Simulation summary

3C-silicon carbide, (111) plane strained biaxially by +1%; PBE0; calculated VBM–CBM gap: 2.99 eV [expt.: unstrained SiC (cubic, F-43m): band gap = 2.39 eV (300 K)]
Co2Pt4AuCu in P4mm, #99, (110) plane strained biaxially by +3%; hybrid DFT (HSE06); calculated VBM–CBM gap: 0.00 eV